DFT results

crystal & space group & case & theory & theoretical minimum direct band gap [eV] \\
\hline
KLuO2 & P63/mmc & +6.75% shear strain between [1-100] and [11-20] & r2SCAN meta-GGA & 4.150 \\
Al2BAs3 & I-4m2 & pressure: 2 GPa & r2SCANh & 1.704 \\
MgBe2Zn2Te5 & R3m & - & DD-r2SCANH & 3.201 \\
Cs2Na2SeIBr & I4mm & - & rSCAN & 2.739 \\